Calculated properties

Crystal, Space group, Case, Theory, Remark, Result
amorphous In-Ga-Zn oxide (In:Ga:Zn = 1:1:4), -, "Ga atom (bonded to 4 O; 3.54 Å from the defect) at interstitial H (charge -1; as a hydroxyl; nearest metals Ga at 2.4 Å, Ga at 2.6 Å, Ga at 2.6 Å, Zn at 2.7 Å and Zn at 2.8 Å)", r2SCAN, "not checked against measurements; a learned potential made the glass; it may ionize in a larger cell; metals trap two of the electrons, and in HSE06 such forms are almost never as stable as charge +1; includes a lasting rearrangement of the glass; without the cell's charged background, about 0.2 eV higher per unit of positive charge; with the core hole its sign may differ", "initial-state ΔBE(Ga 1s) vs. the Ga mean in the defect-free film -0.28 eV; Ga 1s binding energy shift in the initial-state approximation, relative to the same atom without the defect -0.15 eV"
"one Na atom on free-standing pristine graphene, at 2% biaxial tension", -, -, r2SCAN+rVV10, not checked against measurements, through-sheet diffusion barrier from where the atom lands 13.20 eV
boundary diffusion of Cl in fcc Ir along the Σ11 (113)[1-10] symmetric tilt boundary, -, -, r2SCAN, this method missed its lab check, "total activation energy for diffusion along [1-10] 2.40 eV; total activation energy for diffusion along [33-2] 3.24 eV; minimum activation energy over directions, referenced to bulk diffusion -0.79 eV; Qgb − Qv + E_seg (minimum over directions, E_seg < 0 for segregation) -1.82 eV"
zinc-blende GaAs, F-43m, "Si on As's site next to a vacancy of As, charge +2, Cs symmetry, local vibrational mode: the 2nd highest of 3", r2SCAN, -, ²⁸Si→³⁰Si isotope shift of the harmonic frequency for the defect's Si atom -10.9 cm⁻¹
rock salt Zn0.67Mg0.33O with Sr on 16.7% of the cation sites, -, "stress-free, one quasi-random Zn24Mg16Sr8O48 cell", r2SCAN+rVV10, not checked against measurements, unit-cell edge length a 4.439 angstrom
surface-hydroxylated α-Al2O3(0001) with bridge-bonded OH at an areal density of 15.3 nm⁻², -, "band of the rock of CH3 bonded to Si (the 2nd highest in wavenumber of 3 such; 2 modes per cell) at the reacting site before the step O-SiMe3* + Al2Me6 → O-Al2Me5* + SiMe4 (earlier: SiMe3(NMe2) binds at O-H and loses NMe2 as HNMe2), supercell cross-section 1.4 nm²", r2SCAN+rVV10, such values missed their lab check in r2SCAN+rVV10, harmonic wavenumber of the lowest mode in the band 758 cm⁻¹; ν̃_harm of the band's highest-wavenumber component 763 cm⁻¹
amorphous In-Zn-O with In:Zn = 1:3, -, "Zn atom (with a share of the trapped electrons; neighbours O at 1.98, 2.06 and 2.15 Å; nearest metal Zn at 2.44 Å; 1.75 Å from the defect) at an O vacancy with one H 3.7 Å away (charge -1; as H on metal; the missing O was bonded to 4 Zn; the metals nearest to the vacant site are Zn at 1.3 Å, Zn at 1.7 Å, Zn at 1.7 Å, Zn at 2.8 Å and In at 3.3 Å)", LAK on r2SCAN geometries, "such values missed their lab check; a learned potential made the glass; it may ionize in a larger cell; metals trap two of the electrons, and in HSE06 such forms are almost never as stable as charge +1; includes a lasting rearrangement of the glass", zinc-67 quadrupolar coupling C_Q -22.9 MHz; asymmetry parameter η of the electric field gradient tensor 0.38
rutile GeO2, P42/mnm, "nitrogen substituting for oxygen, total magnetic moment 1 μB for q = +4 and 0 μB for q = +3, metastable configuration at q = +3", HSE06, "it has rearranged away from the named sites; the same atoms are lower as another defect; one charge is never the lowest (negative U); from an extrapolated curve; such barriers missed their lab check, and real ones can be far lower", "classical electron-capture energy barrier from the crossing of the configuration-coordinate curves, initial charge +4 0.28 eV"
A-type La2O3, -, "vacancy–silicon defect pair (Va_{O}–Si_{La}), charge +3, at a 4-fold site of O, 6-fold site of O and a 4-fold site of O, C1 symmetry, local vibrational mode: the 2nd highest of 4", RPBE at r2SCAN's lattice, "its lab check passed, but had no case like this", mode frequency (harmonic) 796 cm⁻¹
the aqueous cleavage of the B-N bond of B(NH2)2-NHB(NH2)2 (a cluster model of boron nitride) by acid hydrolysis with H3O⁺, -, "3 further explicit waters, etchant at 1 mol/L, associative path", PBE0-D3(BJ)/SMD//B3LYP-D4, "this method missed its lab check; probably overstates the barrier, as another protonated group would leave first", ΔG‡ at 25 °C (maximum rise in G from the reactants or any prior minimum) 51.7 kJ mol⁻¹; log10 of the per-bond transition state theory rate in s⁻¹ at 25 °C in 1 M etchant 3.7
decomposition of SiH3Cl* to SiH3* + Cl* over Ni/Si-terminated NiSi(111) in the presence of coadsorbed PF3 (2.6 nm⁻²), -, cell cross-section 1.16 nm^2, r2SCAN+rVV10//rev-vdW-DF2, the same calculation in rev-vdW-DF2 missed its lab check on clean surfaces' barriers; any barrier to entering the layer is left out, apparent activation energy relative to the gas-phase reactant 0.19 eV
wurtzite GaN, P63mc, "Ca on Ga's site next to Cd on Ga's site, charge +1, spin 3/2, about C1 symmetry, nucleus: Ca with 4 N at 2.19 to 2.26 Å, part of the defect, 2.26 Å from the atom with the most spin", PBEsol on HSE06 geometries, a state with opposed spins is lower; the ground state is unsure, quadrupole coupling constant e²qQ/h of ⁴³Ca -1.58 MHz; Voronoi spin population of the atom 0.050 electrons
gaseous SnMe(NH2)3, -, name: triamido(methyl)tin, binary-encounter-Bethe (BEB) theory on G0W0 levels//ωB97X-D3(BJ), this method missed its lab check, maximum of the total ionization cross section σ_ion(E) for electron collisions 15.9 Å²
4H polytype of SiC (P6₃mc) with beryllium substituted for 6.25% of its silicon atoms (3.0×10²¹ dopants per cm³), -, "neutral dopant in a periodic supercell, hexagonal site with 4 C neighbors, undoped r2SCAN lattice parameters, 3m site symmetry, without SOC", HSE06 on r2SCAN geometries, "not checked against measurements; another form is close in energy, and other methods may prefer it; its carriers are neither clearly free nor bound", doping-induced shift of the lowest level of the split conduction band edge 0.145 eV; spectral weight of the lowest sublevel of the split CBM 66 %; ΔE of the second-lowest split CBM level (doped minus undoped) 0.474 eV; spectral weight of the second-lowest sublevel of the split CBM 23 %; 3rd-lowest CBM sublevel shift (doped minus undoped) 0.627 eV; spectral weight of the third-lowest level of the split bottom of the conduction band 9 %
"decomposition SiH3SiH* → SiH3* + SiH* on MoSi2(110) (tetragonal, Mo/Si-terminated)", -, -, optB88-vdW//rev-vdW-DF2, not checked against measurements, "energy change of the surface reaction, each species adsorbed on its own 0.06 eV"
gas-phase dissociative electron attachment e⁻ + YEt2(OH) → YEt2 + OH⁻, -, -, PBE0-D3(BJ)//ωB97X-D3(BJ), not checked against measurements, "Eth (thermochemical, 0 K) 3.76 eV"